[r²SCAN+rVV10] amorphous SiO₂ with a surface OH density of 4.1 nm⁻², band of the bend of OH bonded to Si (the 2nd highest in wavenumber of 3 such; one mode per cell) at the reacting site after the step O-H* + O-MoOCl3* → (O)2MoOCl2* + HCl (earlier: MoOCl4 binds at O-H and loses Cl as HCl), 1.5 nm² supercell (remark: one small patch, and a learned potential made the glass; the product may have lower forms): share of the named motion in the band = 68 %